formula  space group  system  functional  remark  result
Na2PdH6  Fm-3m  +3% uniaxial strain along [001], other dimensions held  r²SCAN  -  strain energy E_s 1.298 meV atom⁻¹; σ (uniaxial, tension positive) 1.279 GPa
Pb3CdTe4  Pmmm  +2% biaxial strain in the (001) plane, other dimensions held  GGA-PBEsol  -  strain energy E_s 8.304 meV atom⁻¹; mean in-plane normal stress in the tension-positive convention 1.986 GPa
SrV2O6  C2/m  +2.4% biaxial strain in the (010) plane, other dimensions held  GGA-PBEsol  -  strain energy E_s 4.512 meV atom⁻¹
Cu2SiS3  Cmc21  +2% uniaxial strain along [100]  GGA-PBEsol  -  strain energy E_s 2.312 meV atom⁻¹; σ (uniaxial, tension positive) 2.186 GPa
In2AlN3  P3m1  -0.5% uniaxial strain along [0001]  GGA-PBEsol  -  strain energy E_s 0.336 meV atom⁻¹; σ (uniaxial, tension positive) -1.329 GPa
Al2In2PAsSb2  Fmm2  -2% uniaxial strain along [100]  r²SCAN  -  strain energy E_s 3.141 meV atom⁻¹; σ (uniaxial, tension positive) -1.817 GPa
CdZnIn4O8  R3m  +1.6% biaxial strain in the (0001) plane, other dimensions held  r²SCAN  doubtful: two programs disagree under PBEsol  strain energy E_s 7.483 meV atom⁻¹
cubic CsK2Sb  -  -3% biaxial strain in the (001) plane  PET-OMat-S+D3(BJ) (machine-learned potential)  -  strain energy E_s 5.383 meV atom⁻¹; mean in-plane normal stress in the tension-positive convention -0.754 GPa
antifluorite Li2O  -  -4.5% biaxial strain in the (110) plane, other dimensions held  GGA-PBEsol  -  strain energy E_s 26.34 meV atom⁻¹; mean in-plane normal stress in the tension-positive convention -11.94 GPa
B2 MnPd  -  +2% biaxial strain in the (110) plane  PET-OMat-S (machine-learned potential)  not the ground state  strain energy E_s 7.276 meV atom⁻¹; mean in-plane normal stress in the tension-positive convention 3.680 GPa
SbS  P-3m1  +2.25% shear strain between [11-20] and [0001]  rVV10  -  strain energy E_s 0.913 meV atom⁻¹; shear component of the stress tensor 0.507 GPa
Sc2PbTiO6  R3  +1.2% biaxial strain in the (0001) plane  r2SCAN+rVV10  -  strain energy E_s 3.609 meV atom⁻¹; mean in-plane normal stress in the tension-positive convention 3.883 GPa
half-Heusler ZrIrSb  -  -1.2% biaxial strain in the (001) plane  GGA-PBEsol  -  strain energy E_s 5.332 meV atom⁻¹; mean in-plane normal stress in the tension-positive convention -3.302 GPa
Ga2Al2As3Sb  C2  -1% biaxial strain in the (001) plane  optB86b-vdW  -  strain energy E_s 1.866 meV atom⁻¹; mean in-plane normal stress in the tension-positive convention -1.197 GPa
monoclinic LaNbO4  -  +0.8% uniaxial strain along [001]  GGA-PBEsol  -  strain energy E_s 0.371 meV atom⁻¹; σ (uniaxial, tension positive) 1.088 GPa
Sc3InN4  P4/mmm  +1% uniaxial strain along [001]  r²SCAN  -  strain energy E_s 0.953 meV atom⁻¹; σ (uniaxial, tension positive) 2.797 GPa
Ca3Tl3SeS2Cl3  Cm  -2% uniaxial strain along [100]  rVV10  -  strain energy E_s 1.463 meV atom⁻¹; σ (uniaxial, tension positive) -0.818 GPa
γ-P3N5  Imm2  -2% uniaxial strain along [100]  GGA-PBEsol  -  strain energy E_s 10.20 meV atom⁻¹; σ (uniaxial, tension positive) -17.62 GPa
InGaAl2N4  R-3m  -3% uniaxial strain along [0001], other dimensions held  GGA-PBEsol  -  strain energy E_s 14.93 meV atom⁻¹; σ (uniaxial, tension positive) -16.55 GPa
Mg2SnSiN4  I-42m  -1.5% uniaxial strain along [100]  GGA-PBEsol  -  strain energy E_s 0.831 meV atom⁻¹; σ (uniaxial, tension positive) -1.424 GPa
Hf2ZrSSe5  Cm  +2% biaxial strain in the (001) plane, other dimensions held  r2SCAN+D3(BJ)  -  strain energy E_s 9.002 meV atom⁻¹; mean in-plane normal stress in the tension-positive convention 2.781 GPa
β1-Cu3Al  -  +1% uniaxial strain along [001]  EAM (force field)  -  strain energy E_s 0.027 meV atom⁻¹; σ (uniaxial, tension positive) 0.050 GPa
ZnTe  -  -2.4% uniaxial strain along [110]  SG4  -  strain energy E_s 3.460 meV atom⁻¹; σ (uniaxial, tension positive) -1.613 GPa
SnSi5  I-4m2  +1.2% uniaxial strain along [110]  GGA-PBEsol  -  strain energy E_s 0.997 meV atom⁻¹; σ (uniaxial, tension positive) 1.221 GPa